## monoclinic ZrO₂, Zr-site Nb paired with interstitial F, charge +1, spin 1/2, about C1 symmetry, nucleus: Zr with 7 O at 2.07 to 2.29 Å and 1 F at 2.25 Å, 2.22 Å from the atom with the most spin
r2SCAN on HSE06 geometries results
remark: a lower, rearranged state exists
quadrupole coupling eQVzz/h of ⁹¹Zr: 24.3 MHz
net spin on the atom (in its Voronoi cell): -0.003 electrons